DFT results

DFT (r2SCAN) run on diamond (carbon), carbon vacancies, net charge +2 e (remark: a lower structure may have been missed; this charge state may not be the stable one) finished: distance from the vacant site to C (the 4 nearest C) = 1.69 Å
hybrid DFT (HSE06) run on 3C-SiC [F-43m], vacancy on Si's site, charge +2 (remark: rough, as its electronic state depends on the k-points; a lower structure may have been missed; this charge state may not be the stable one) finished: distance from the vacant site to C (the 4 nearest C) = 2.11 Å